We ran r2SCAN+rVV10 on Rb$_{4}$Zr$_{5}$O$_{12}$ in R$\bar{3}$ and found that its E$_{form}$ is -3.2 eV/atom.
We ran r2SCAN on Li$_{2}$Al$_{2}$W$_{3}$TeO$_{16}$ in P2 and found that its E$_{form}$ is -2.3 eV/atom.
We ran r2SCAN+rVV10 on SrHgSn$_{2}$P$_{2}$ in P$\bar{3}$m1 and found that its E$_{form}$ is -0.5 eV/atom.
We ran r2SCAN on LaWN$_{2}$ in Pnma and found that its E$_{form}$ is -1.0 eV/atom.
We ran r2SCAN on SrYScO$_{4}$ in Pnma and found that its E$_{form}$ is -3.6 eV/atom.
We ran r2SCAN on Mn$_{4}$CoBi$_{2}$ in I4/mcm and found that its E$_{form}$ is 0.0 eV/atom.
When Sr$_{2}$MgTeO$_{6}$ in C2/m is calculated with r2SCAN, the E$_{form}$ is -2.5 eV/atom.
We ran r2SCAN+rVV10 on ordered Mg$_{0.75}$Hg$_{0.25}$Te in P$\bar{4}$3m and found that its E$_{form}$ is -0.8 eV/atom.
We ran r2SCAN on CaPbMg$_{14}$Te$_{16}$ in P$\bar{4}$m2 and found that its E$_{form}$ is -1.0 eV/atom.
When CoIn$_{2}$ in Fddd is calculated with r2SCAN, the E$_{form}$ is 0.0 eV/atom.
When CuTiTeO$_{6}$ in C2 is calculated with r2SCAN, the E$_{form}$ is -1.7 eV/atom.
We ran HSEsol on Ba3Ge4S in Pnma and found that its E$_{form}$ is -1.0 eV/atom.
When NaCu15ZnBe7Si8Te32 in P1 is calculated with r2SCANh, the E$_{form}$ is -0.2 eV/atom.
When BaCu$_{3}$Si in Pmma is calculated with r2SCAN, the E$_{form}$ is -0.1 eV/atom.
When TiMoAl$_{2}$ in I4/mmm is calculated with r2SCAN, the E$_{form}$ is -0.4 eV/atom.
When GeSi9 in I-4 is calculated with r2SCAN, the E$_{form}$ is 0.0 eV/atom.
When Ca$_{2}$Os$_{3}$Rh in P6$_{3}$/mmc is calculated with r2SCAN, the E$_{form}$ is -0.1 eV/atom.
When TlScW$_{2}$O$_{8}$ in P$\bar{3}$m1 is calculated with r2SCAN+rVV10, the E$_{form}$ is -2.5 eV/atom.
We ran r2SCAN on Ba$_{3}$HfTi$_{2}$N$_{6}$ in C2/m and found that its E$_{form}$ is -1.5 eV/atom.
We ran PBEsol on NiPt$_{3}$Si$_{4}$ in Pm and found that its E$_{form}$ is -0.7 eV/atom.
We ran r2SCAN on Pd10AgAu5In2Sn2 in C2/m and found that its E$_{form}$ is -0.4 eV/atom.
We ran r2SCAN on AcGaO$_{3}$ in Imma and found that its E$_{form}$ is -3.0 eV/atom.
When La$_{10}$Os$_{7}$Ir$_{3}$Si$_{10}$ in Pmm2 is calculated with r2SCAN, the E$_{form}$ is -0.8 eV/atom.
When MgHgCd2Se4 in I-42m is calculated with r2SCAN+rVV10, the E$_{form}$ is -0.8 eV/atom.
We ran r2SCAN on Nb$_{9}$O$_{21}$(AsO$_{4}$) in I$\bar{4}$ and found that its E$_{form}$ is -2.7 eV/atom.
We ran r2SCAN on Lu2TiO5 in Cmcm and found that its E$_{form}$ is -3.6 eV/atom.
We ran r2SCAN on Ti3Au2C2 in P63mc and found that its E$_{form}$ is -0.8 eV/atom.
When Hg2CdZn2Be3Te8 in P-4 is calculated with r2SCAN+rVV10, the E$_{form}$ is -0.4 eV/atom.
We ran HSE06 on CuZn$_{2}$AlSe$_{4}$ in I$\bar{4}$2m and found that its E$_{form}$ is -0.8 eV/atom.
We ran r2SCAN+U on Ni$_{2}$In$_{2}$O$_{7}$ in Fd$\bar{3}$m and found that its E$_{form}$ is -1.3 eV/atom.
We ran r2SCAN on Co$_{2}$CuTe in P4mm and found that its E$_{form}$ is 0.1 eV/atom.
We ran r2SCAN on Ba$_{2}$Sr$_{2}$HfZr$_{3}$O$_{12}$ in Pm and found that its E$_{form}$ is -3.6 eV/atom.